Formula & Symmetry & Functional & Energy of mixing from BaGeP2 and BaGeAs2 in the I-42d structure [meV/atom] \\
\hline
monoclinic ordered BaGeAs1.5P0.5 & C2 & PBEsol+D3(BJ) & 1.037 \\